Calculated properties

[PBEsol on r2SCAN geometries] an extra Ru atom in borophosphosilicate glass with three B and two P to 14 Si, charge 0, mean over cells' lowest sites (remark: not checked against measurements; the glass is a bond-switching model): formation energy with μ_Ru = E(bulk Ru) = 4.88 eV, E_sol (ref. free Ru atom) = -2.89 eV
[GGA-PBEsol] (221) TB in monoclinic HfO2 (remark: from thin grains and few k-points, so it can be tenths of an eV off; the two grains' band edges are offset, which narrows the gap): highest occupied state energy referenced to the bulk valence-band maximum = -0.03 eV, lowest unoccupied level relative to the bulk conduction band minimum = 0.02 eV
[GGA-PBEsol] Pt (Fm-3m), free-standing 1.8 nm thick (110) film, 13 atomic layers, 300 K, current along [1-10] (remark: not checked against measurements): width-normalised ballistic conductance for a chemical potential shift of -0.2 eV = 41.3 G₀/nm, width-normalised ballistic conductance for a chemical potential shift of -0.1 eV = 44.6 G₀/nm, width-normalised ballistic conductance for a chemical potential shift of +0.1 eV = 38.4 G₀/nm, width-normalised ballistic conductance for a chemical potential shift of +0.2 eV = 32.8 G₀/nm
[HSE] baddeleyite (ZrO2), point defect As_Zr, charge -2, spin 1/2, about C1 symmetry, nucleus: O with 3 Zr at 2.06 to 2.16 Å, 2.97 Å from the atom with the most spin (remark: this charge is never the stable one): a_iso(¹⁷O) = -12.5 MHz, anisotropic part b of the ¹⁷O hyperfine interaction (A∥ = a_iso + 2b) = -1.78 MHz, ¹⁷O nuclear quadrupole coupling e²Qq/h = 0.92 MHz, electric field gradient asymmetry parameter = 0.29, net unpaired spin inside the atomic Voronoi polyhedron = 0.020 electrons, net s-electron spin within the atom's projector augmented-wave sphere = 0.001 electrons
[rev-vdW-DF2] N absorbed interstitially just beneath the NiSi(111) surface with Ni/Si termination, axes b < a < c, the most weakly bound atom of an adsorbed layer of 5.2 N atoms/nm² (4 per cell), with the others left on the surface, most stable site up to 2.15 Å deep (remark: the layer reconstructs the surface, and other reconstructions may be lower): largest N-induced displacement of a host atom (all N atoms in the cell combined) = 1.55 Å, substrate distortion energy E_dist per cell from all nitrogen atoms combined = 2.74 eV
[HSE] beta-Si3N4 (P63/m), B migration by the interstitial mechanism, path: the lowest for long-range travel along one line, charge +1 (remark: not checked against measurements): diffusion energy barrier = 1.10 eV, activation volume for migration (positive when the barrier increases with pressure) = 6.7 Å^3, biaxial strain sensitivity of the activation energy for migration, (001) plane, tension positive = -241 meV/%, min. dE_m/dε over orientations (uniaxial stress ∥ [100], tensile ε > 0) = -185 meV/%, largest (most positive) strain coefficient of the migration energy among orientations, under uniaxial tension along [100] = 68 meV/%
[RPA@PBEsol//r2SCAN+rVV10] AlCl3 on an initially clean (100) surface of Si0.5Ge0.5 with tilted (buckled) dimers in a p(2×2) arrangement, adsorbed without dissociation, 0.82/nm² (remark: not checked against measurements; one random arrangement of the alloy; counts from the monomer, though the vapour can be largely dimers): adsorption energy (negative if bound) = -1.85 eV
[B2GP-PLYP-D3(BJ)//ωB97X-D3(BJ)] gas-phase dissociation AlH(OEt) → Al(OEt) + H (remark: not checked against measurements): dissociation energy at 0 K = 1.42 eV
[DD-r2SCAN] wurtzite GaN (P63mc), point defect Ru_Ga, most stable geometry for each charge state (remark: not checked against measurements): relaxation volume of the defect with charge +1, electron chemical potential at the VBM = 2.8 Å^3, relaxation volume at charge +1, Fermi level at the bottom of the conduction band = 8.8 Å^3, dΔE_f/dε for (001) in-plane biaxial strain (positive in tension), q = +1, ε_F = 0 at the VBM = -99 meV/%, formation energy strain slope, uniaxial tension ∥ [100], q = +1, E_F − E_VBM = 0 = -33 meV/%
[GGA-PBEsol] Sc-substituted wurtzite AlN (8.33% cation-site substitution), (0001) film, biaxial strain ε = -3%, one Al44Sc4N48 quasirandom cell, no domain walls (remark: not checked against measurements): piezoelectric constant e33 = 1.15 C/m2, piezoelectric constant e31 = -0.79 C/m2, piezoelectric constant e15 = -0.55 C/m2, e31,f piezoelectric coefficient of a substrate-clamped film = -1.16 C/m2
[r²SCAN] amorphous In-Ga-Zn oxide (In:Ga:Zn = 2:3:1), 10 non-hydroxyl O atoms (those within 4 Å of the defect) at interstitial H (charge +1; as a hydroxyl; nearest metals Ga at 2.4 Å, In at 2.6 Å, In at 2.9 Å, Zn at 3.0 Å and Ga at 3.1 Å) (remark: not checked against measurements; a learned potential made the glass; includes a lasting rearrangement of the glass; without the cell's charged background, about 0.2 eV higher per unit of positive charge): mean O 1s ΔBE (initial state, same atoms, defective minus defect-free) = 0.00 eV
[GGA-PBEsol] HfO2 (polar orthorhombic Pca2₁) doped with Ca on 3.12% of the cation sublattice and charge-balanced by vacancies on 1.56% of O sites, in-plane cell vectors of the polar phase's (111) plane scaled by -2% biaxial strain, own orientation of lowest energy, one special quasi-random Hf31CaO63 cell (remark: not checked against measurements): ΔE vs. polar Pca21 film = 0.0 meV per formula unit
[HSE06 on r2SCAN geometries] an extra Al atom in amorphous Al2SiO5, Fermi level at mid-gap (remark: not checked against measurements; a learned potential made the glass): equilibrium charge state = 3 e
[LDA on r2SCAN+rVV10 geometries] substitutional La_Zr defect at the (100) 180° domain wall of Pca2_1 ZrO2, with the tetragonal pattern reversed and the polar layers in register, charge -1, defect at (0, 0, 0) of the non-polar parent's cell, one defect per 51 Å² of wall, wall moving with oxygen crossing the cation plane (remark: not checked against measurements): energy barrier for moving the defect-free domain wall over the same wall area = 0.103 eV
[RPBE//r2SCAN+rVV10] amorphous InGaZnO4 with a surface OH concentration of 6.9 per nm², reaction O-H* + AlMe3 → O-AlMe2* + CH4 (first ligand exchange), 1.16 nm² slab cell (remark: r2SCAN+rVV10 missed its lab check on barriers; one patch of a glass that a learned potential made): activation barrier relative to the adsorbed state = 0.49 eV, relative energy of the transition state (zero = separated reactants) = -0.26 eV, energy barrier of the reverse surface reaction, from adsorbed products = 1.91 eV
[r²SCAN] β-Ga2O3 (C2/m) with La on 8.33% of the Ga sites (3.2×10²¹ cm⁻³), periodic array of neutral dopants, site beside 6 O, at the undoped r2SCAN lattice, no spin-orbit coupling (remark: not checked against measurements; other states lie between the host-like edges): theoretical eigenvalue gap between occupied and empty bands of the doped system on the k-mesh used = 3.170 eV
[PBE0-D3(BJ)/SMD//B3LYP-D4] aqueous Si-N acid hydrolysis of Si(NH2)2(OH)-NHSiH3 (SiN cluster model) with H3O⁺, microsolvated by 3 extra waters, 1 mol/L etchant, associative route (remark: this method missed its lab check; the change with temperature is unreliable; probably overstates the barrier, as another protonated group would leave first; ωB97M-V's Si-N barriers are far below those from measured etch rates): log10(k_Eyring/s⁻¹) per bond at 80 °C with 1 mol/L etchant = 4.8, log10(k_Eyring/s⁻¹) per bond at 160 °C with 1 mol/L etchant = 6.0
[r2SCAN+rVV10] cluster of 4 Mo atoms on the bare MgO(100) surface, most stable isomer lying flat on the surface: minimum intra-cluster Mo-Mo bond length = 2.27 Å, nearest-neighbor distance to a surface O atom = 2.21 Å, sum of the Bader charges of the cluster atoms = -0.22 e, μ_spin(cluster), Hirshfeld = 1.6 Bohr magnetons, cluster–substrate binding energy excluding the relaxation of the detached cluster (positive = bound) = 3.88 eV
[rev-vdW-DF2] COS(ads) on clean Mo(110), coverage 0.89 per nm², reacted: split into CO (on Mo) and S (on Mo), 1 S-C bond opened (remark: the same calculation in r2SCAN+rVV10 missed its lab check; other products may be lower): energy of reactive adsorption from the gas phase, negative for exothermic adsorption = -4.47 eV
[DD-r2SCAN + one-dimensional multiphonon theory with HSE06 coupling] wurtzite ZnO, K on Zn's site, net spin 1 μB at charge 0 and 0 μB at charge -1 (remark: such values missed their lab check badly, and real capture can be far faster): electron-capture cross section of the 0 charge state at room temperature, direct multiphonon process = 2.2e-21 cm²
[optB88-vdW//r2SCAN+rVV10] bare Ru(0001), reaction [C6H13S]* + Hf(NMe2)4 → NMe2* + [C6H13S]Hf(NMe2)3 (Hf(NMe2)4 = tetrakis(dimethylamido)hafnium) at a full inhibitor layer of hexanethiol (bound by HexSH → C6H13S* + ½ H2; 5.7 per nm²), 1.57 nm² cell (remark: not checked against measurements; from a constrained structure, not a true saddle): ΔE_TS (vs. separated reactants) = 7.09 eV, activation energy from the adsorbed state = 7.76 eV
[LAK ΔSCF on r2SCAN geometries] monoclinic HfO2(001) film with Ti3AlC(001) top and bottom electrodes, Al atom (bonded to 8 Ti at 2.69 to 2.86 Å and 1 Hf at 3.00 Å; in the electrode's outer plane) in a stack (remark: atoms' shifts narrowly missed their lab check; one small model of the interface; the stack's own moments are left out): Al 2p binding energy relative to the Fermi level, calibrated to one measured line = 71.55 eV
[B3LYP-D4/C-PCM] the third transition state in the aqueous cleavage of the Si-N bond of Si(OSiH3)2(NH2)-NHSiH3 (a cluster model of silicon oxynitride) by H3PO4, 3 further explicit waters, etchant at 1 mol/L, associative path; at this point: Si-N breaks: Si–N distance to the leaving group = 2.647 Å, magnitude of the unstable-mode frequency = 100 1/cm
[transition-state theory on PBE0-D3(BJ)] gas-phase reaction ZnMe(iBu) → ZnHMe + Me2C=CH2 (remark: not checked against measurements): log10 of the high-pressure-limit rate constant in s⁻¹ at 200 °C = -6.5, log10 of the high-pressure-limit rate constant in s⁻¹ at 300 °C = -3.0, log10 of the high-pressure-limit rate constant in s⁻¹ at 400 °C = -0.6
[r2SCAN + T-matrix and Boltzmann transport] zinc-blende GaP, point defect Si_i, +2 charge state, 1 × 10²⁰ defects per cm³, excluding phonon scattering by free carriers (remark: this method missed its lab check on dopants that give free carriers; the defect's scattering is probably a little low): lattice thermal conductivity (T = 300 K, boundary mean free path Λ_b = 20 nm) = 5.89 W/m-K, lattice thermal conductivity (T = 300 K, boundary mean free path Λ_b = 100 nm) = 12.8 W/m-K, lattice thermal conductivity (T = 300 K, boundary mean free path Λ_b = 1000 nm) = 29.3 W/m-K
[ωB97M-V//ωB97X-D3(BJ)] the gas-phase dissociation AsHPh⁻ → AsPh + H⁻ (remark: not checked against measurements): dissociation energy D_0 = 3.50 eV
[B3LYP-D4/C-PCM] second transition state in the aqueous cleavage of the Si-O bond of Si(OCH3)2(CH=CH2)-OCH3 by OH⁻, 3 further explicit waters, etchant at 1 mol/L, associative path; at this point: Si-O breaks and H transfer: Si–O distance to the leaving group = 2.399 Å, magnitude of the unstable-mode frequency = 148 1/cm
[transition-state theory on rev-vdW-DF2//r2SCAN+rVV10] bare W(110), tetrakis(dimethylamido)hafnium adsorbed, 1.13 nm² cell, gas at 10 Pa (remark: this method missed its lab check on desorption): log10 of the equilibrium site occupancy (fraction of sites) by the intact molecule at 250 °C, neglecting reactions = 0.0
[ωB97M-V//ωB97X-D3(BJ)] dissociative electron ionisation of an isolated SO2F molecule giving neutral SOF, O⁺ and 2 outgoing electrons (remark: not checked against measurements): 0 K thermochemical limit for the reaction = 17.37 eV
[scalar-relativistic Hartree-Fock] isolated neutral Os–Au diatomic system, lowest-energy state found, with respect to the isolated atoms (remark: not checked against measurements): energy relative to the separated atoms at R = 0.45 Å = 7878.3 eV, energy relative to the separated atoms at R = 0.5 Å = 5487.8 eV, energy relative to the separated atoms at R = 0.6 Å = 2811.6 eV, energy relative to the separated atoms at R = 0.7 Å = 1557.2 eV, energy relative to the separated atoms at R = 0.8 Å = 899.7 eV, energy relative to the separated atoms at R = 0.9 Å = 535.3 eV
[PBEsol ΔSCF on HSE06 geometries] non-crystalline HfO2 layer over a non-crystalline InGaZn4O7 underlayer, O atom (bonded to 1 H at 0.97 Å, 2 Zn at 2.10 to 2.12 Å and 1 Hf at 2.25 Å; bonded to the added H; 1.3 Å into the amorphous InGaZn4O7 from the interface) at an O vacancy with added 2 H (charge +4; 1.2 Å into the amorphous InGaZn4O7 from the interface) in a stack (remark: atoms' shifts narrowly missed their lab check; one small model of the interface; includes a wider rearrangement of the stack; the passivant doesn't stay bonded at the defect): ΔBE (O 1s, same atom, with defect minus without) = 2.49 eV, O 1s core-level shift in the initial-state approximation, with respect to the same atom in the absence of the defect = 1.81 eV, final-state component of the O 1s CLS vs. the same atom in the defect-free cell = 0.68 eV
[transition-state theory on rev-vdW-DF2//r2SCAN+rVV10] OH-terminated amorphous Al2O3 (7.2 OH nm⁻²), reaction O-H* + HfCp2Cl2 → O-Hf(C5H5)2Cl* + HCl (HfCp2Cl2 = dichlorobis(cyclopentadienyl)hafnium), 10 Pa gas pressure, 1.11 nm² cell (remark: this method missed its lab check on sticking probabilities; no saddle was found; one patch of a glass that a learned potential made; the slab has a lower form; with estimated vibrations): log10 of the reactive sticking coefficient at 250 °C = 0.0